First-principles data

When Zn6Se5S in P31m, #157 is calculated with optB86b-vdW+U (remark: doubtful: it includes the strain energy of another functional's geometry), the energy of mixing ΔE_mix (reference states: ZnS and ZnSe, both in space group P63mc) is 3.640 meV/atom.